Task: estimate the learned potential, on a structure that it relaxed and DFT didn't result for a (0001)-oriented Mg6CdBi surface in P-6m2.
Answer: ΔE_Cl* (MLFF energy and relaxation, not DFT-relaxed) -1.06 eV, ML-potential ΔE_ads(OH) on the ML-relaxed, not DFT-relaxed, structure -1.59 eV and machine-learning force field (MLFF) ΔE_ads(Cl) − ΔE_ads(OH) after MLFF relaxation with no DFT refinement 0.52 eV